{"compound": "Al6Au3Y2", "space_group": "P-62m, No. 189", "method": "r2SCAN", "reflectance (450 nm) [%]": 51, "reflectance (550 nm) [%]": 49, "reflectance (633 nm) [%]": 46, "reflectance (650 nm) [%]": 46}
{"compound": "Pd4Au3Ga", "space_group": "I4/mmm", "method": "r2SCAN", "reflectance (450 nm) [%]": 55, "reflectance (550 nm) [%]": 60, "reflectance (633 nm) [%]": 64, "reflectance (650 nm) [%]": 64}
{"compound": "BiCs2Te3", "space_group": "Cmcm, No. 63", "method": "r²SCAN+rVV10", "reflectance (450 nm) [%]": 35, "reflectance (550 nm) [%]": 25, "reflectance (633 nm) [%]": 37, "reflectance (650 nm) [%]": 38}
{"compound": "Y4NiZn", "space_group": "F-43m", "method": "r2SCAN", "reflectance (450 nm) [%]": 58, "reflectance (550 nm) [%]": 57, "reflectance (633 nm) [%]": 55, "reflectance (650 nm) [%]": 54}
{"compound": "SnPd2Mg8", "space_group": "C2/m, No. 12", "method": "r2SCAN", "reflectance (450 nm) [%]": 77, "reflectance (550 nm) [%]": 77, "reflectance (633 nm) [%]": 77, "reflectance (650 nm) [%]": 77}
{"compound": "Sn3Ba", "space_group": "P6_3/mmc, No. 194", "method": "r2SCAN", "reflectance (450 nm) [%]": 62, "reflectance (550 nm) [%]": 57, "reflectance (633 nm) [%]": 61, "reflectance (650 nm) [%]": 61}
{"compound": "AgCu4Gd", "space_group": "F-43m, No. 216", "method": "r2SCAN", "reflectance (450 nm) [%]": 53, "reflectance (550 nm) [%]": 54, "reflectance (633 nm) [%]": 60, "reflectance (650 nm) [%]": 60}
{"compound": "Ca3Hf2TiAs6", "space_group": "C2/m", "method": "r2SCAN", "reflectance (450 nm) [%]": 35, "reflectance (550 nm) [%]": 35, "reflectance (633 nm) [%]": 43, "reflectance (650 nm) [%]": 44}
{"compound": "CuFeZr2", "space_group": "P4/mmm, No. 123", "method": "r2SCAN", "reflectance (450 nm) [%]": 50, "reflectance (550 nm) [%]": 51, "reflectance (633 nm) [%]": 52, "reflectance (650 nm) [%]": 52}
{"compound": "Ga9Pt2Ca3", "space_group": "Immm, No. 71", "method": "r2SCAN", "reflectance (450 nm) [%]": 56, "reflectance (550 nm) [%]": 60, "reflectance (633 nm) [%]": 60, "reflectance (650 nm) [%]": 61}
{"compound": "GaIn6Mg10", "space_group": "P-31m, No. 162", "method": "r2SCAN", "reflectance (450 nm) [%]": 80, "reflectance (550 nm) [%]": 81, "reflectance (633 nm) [%]": 83, "reflectance (650 nm) [%]": 83}
{"compound": "Ti2NbGa3", "space_group": "Cmmm", "method": "r2SCAN", "reflectance (450 nm) [%]": 46, "reflectance (550 nm) [%]": 47, "reflectance (633 nm) [%]": 50, "reflectance (650 nm) [%]": 50}
{"compound": "AlMg3Y4", "space_group": "R-3m, No. 166", "method": "r2SCAN", "reflectance (450 nm) [%]": 55, "reflectance (550 nm) [%]": 53, "reflectance (633 nm) [%]": 52, "reflectance (650 nm) [%]": 52}
{"compound": "Ca3Pt8Sb", "space_group": "R3m", "method": "r2SCAN", "reflectance (450 nm) [%]": 53, "reflectance (550 nm) [%]": 55, "reflectance (633 nm) [%]": 55, "reflectance (650 nm) [%]": 55}
{"compound": "TaFeNiRh", "space_group": "Pmmm", "method": "r2SCAN", "reflectance (450 nm) [%]": 61, "reflectance (550 nm) [%]": 62, "reflectance (633 nm) [%]": 60, "reflectance (650 nm) [%]": 60}
{"compound": "Hg4I", "space_group": "C2/m", "method": "r²SCAN+rVV10", "reflectance (450 nm) [%]": 47, "reflectance (550 nm) [%]": 41, "reflectance (633 nm) [%]": 40, "reflectance (650 nm) [%]": 39}
{"compound": "Zn4Au4Ag", "space_group": "I4/m, No. 87", "method": "r2SCAN", "reflectance (450 nm) [%]": 67, "reflectance (550 nm) [%]": 73, "reflectance (633 nm) [%]": 75, "reflectance (650 nm) [%]": 77}
{"compound": "GaIr2Sc2", "space_group": "Immm, No. 71", "method": "r2SCAN", "reflectance (450 nm) [%]": 44, "reflectance (550 nm) [%]": 40, "reflectance (633 nm) [%]": 47, "reflectance (650 nm) [%]": 48}
{"compound": "Ni2Ca3Ge4", "space_group": "C2/m, No. 12", "method": "r2SCAN", "reflectance (450 nm) [%]": 38, "reflectance (550 nm) [%]": 45, "reflectance (633 nm) [%]": 48, "reflectance (650 nm) [%]": 46}
{"compound": "Mo7Sc6", "space_group": "R-3m, No. 166", "method": "r2SCAN", "reflectance (450 nm) [%]": 55, "reflectance (550 nm) [%]": 62, "reflectance (633 nm) [%]": 62, "reflectance (650 nm) [%]": 62}
{"compound": "NbTi5C3", "space_group": "C2/m, No. 12", "method": "r2SCAN", "reflectance (450 nm) [%]": 45, "reflectance (550 nm) [%]": 45, "reflectance (633 nm) [%]": 44, "reflectance (650 nm) [%]": 44}
{"compound": "PtTi10Sb5", "space_group": "I422, No. 97", "method": "r2SCAN", "reflectance (450 nm) [%]": 42, "reflectance (550 nm) [%]": 40, "reflectance (633 nm) [%]": 49, "reflectance (650 nm) [%]": 51}
{"compound": "SnAl5La5", "space_group": "P-6m2, No. 187", "method": "r2SCAN", "reflectance (450 nm) [%]": 56, "reflectance (550 nm) [%]": 56, "reflectance (633 nm) [%]": 56, "reflectance (650 nm) [%]": 56}
{"compound": "Al2GaAg5", "space_group": "Pbam, No. 55", "method": "r2SCAN", "reflectance (450 nm) [%]": 72, "reflectance (550 nm) [%]": 72, "reflectance (633 nm) [%]": 74, "reflectance (650 nm) [%]": 74}
{"compound": "GaIn2Pt2PdZr3", "space_group": "Amm2, No. 38", "method": "r2SCAN", "reflectance (450 nm) [%]": 49, "reflectance (550 nm) [%]": 56, "reflectance (633 nm) [%]": 57, "reflectance (650 nm) [%]": 56}
{"compound": "Pd5SbSe2", "space_group": "I4/mmm, No. 139", "method": "r²SCAN+rVV10", "reflectance (450 nm) [%]": 57, "reflectance (550 nm) [%]": 60, "reflectance (633 nm) [%]": 56, "reflectance (650 nm) [%]": 55}
{"compound": "Pd2CoS4", "space_group": "Imma, No. 74", "method": "r2SCAN", "reflectance (450 nm) [%]": 44, "reflectance (550 nm) [%]": 51, "reflectance (633 nm) [%]": 50, "reflectance (650 nm) [%]": 50}
{"compound": "Y6Sb3AsSe2", "space_group": "C2/m, No. 12", "method": "r²SCAN+rVV10", "reflectance (450 nm) [%]": 34, "reflectance (550 nm) [%]": 33, "reflectance (633 nm) [%]": 31, "reflectance (650 nm) [%]": 30}
{"compound": "RuLaB4", "space_group": "Pbam, No. 55", "method": "r2SCAN", "reflectance (450 nm) [%]": 44, "reflectance (550 nm) [%]": 45, "reflectance (633 nm) [%]": 44, "reflectance (650 nm) [%]": 44}
{"compound": "Au3AgSc", "space_group": "Cm, No. 8", "method": "r2SCAN", "reflectance (450 nm) [%]": 54, "reflectance (550 nm) [%]": 55, "reflectance (633 nm) [%]": 59, "reflectance (650 nm) [%]": 59}
{"compound": "In2Mg3La", "space_group": "C2/m, No. 12", "method": "r2SCAN", "reflectance (450 nm) [%]": 64, "reflectance (550 nm) [%]": 65, "reflectance (633 nm) [%]": 65, "reflectance (650 nm) [%]": 65}
{"compound": "Sn2InCa", "space_group": "P4/mmm, No. 123", "method": "r2SCAN", "reflectance (450 nm) [%]": 76, "reflectance (550 nm) [%]": 77, "reflectance (633 nm) [%]": 78, "reflectance (650 nm) [%]": 79}